{"compound": "AlGa₂Ir₃", "space_group": "P4/mmm, #123", "method": "r2SCAN", "mean imaginary part of the interband dielectric function from 800 to 2500 nm": 26}
{"compound": "C₆H₂₂Cl₄N₂Sn", "space_group": "P1̄, #2", "method": "r²SCAN+rVV10", "nearest-neighbour N–H distance [Å]": 1.03, "nearest-neighbour H–C distance [Å]": 1.09, "nearest-neighbour Sn–C distance [Å]": 2.13, "nearest-neighbour H–Cl distance [Å]": 2.14}